| Crystal | Space group | System | Functional | Remark | Result |
|---|---|---|---|---|---|
| Bi3PbSb6 | R3m | - | r2SCAN+rVV10 | - | density 8.01 g/cm³; energy above competing phases 31 meV/atom; cohesive energy 2.74 eV/atom; states at Fermi level 0.35 per eV per atom |
| Na3SnBi2 | Cmcm | - | r²SCAN | - | bulk modulus 32 GPa |
| W2Ti3O12 | Pbcn | - | r²SCAN | - | formation energy -2.7 eV per atom |
| Te5Se | C2/c | - | r²SCAN | - | magnetic moment 0.0 μB per atom |
| YSr3O4 | Pm-3m | - | r²SCAN | - | calculated band gap 0.0 eV |
| SnMgNa2 | P6_3/mmc | - | HSE06+D3 | - | formation energy -0.3 eV per atom |
| NiHfO3 | R-3 | - | r2SCAN+U | - | bulk modulus 181 GPa |
| Tc2MoSi | P4/mmm | spin-orbit: if heavy | linear response in r2SCAN | - | electron-phonon coupling λ in r2SCAN, with any correction for spin-orbit coupling 0.80 |
| Sn12Pt4Ca(100) surface | Im-3 | - | r²SCAN | - | work function 4.2 eV |
| Y7Ac8ScO24 | P-1 | - | HSE06 | - | calculated band gap 5.9 eV |
| Pt3CdO6 | Cmmm | - | r²SCAN | - | bulk modulus 220 GPa |
| manganese germanium nitride (MnGeN2) | I-42d | (112) facet | r²SCAN | may be polar | surface energy 1.8 J/m² |